Computed values

crystal & system & functional & remark & change in electrostatic potential difference across the slab (vacuum above minus vacuum below) [mV] & switchable P_2D (half the absolute change in vertical dipole per area) [pC/m] \\
\hline
a bilayer of MoSiGeN4 (N-Si-N-Mo-N-Ge-N from the bottom) sliding from AbBcBbA BcCaCcB to AbBcBbA CaAbAaC stacking & sites lettered from the bottom, anions in capitals & HSE06-D3(BJ) on r2SCAN+rVV10 geometries & not checked against measurements & -239.7 & 1.061 \\
bilayer of α-In$_2$Se$_3$-type In$_2$S$_3$ (fourfold side down) on α-In$_2$Se$_3$-type In$_2$S$_3$ (fourfold side up) sliding from AcBbA BcCaB to AcBbA CaAbC stacking & ε$_{xx}$ = ε$_{yy}$ = -4%, atomic planes listed from the bottom, A/B/C for anions and a/b/c for cations & HSE06-D3(BJ) on r2SCAN+rVV10 geometries & not checked against measurements; a layer's own planes slip at some shifts, so it may keep its form only by symmetry & -6.9 & 0.030 \\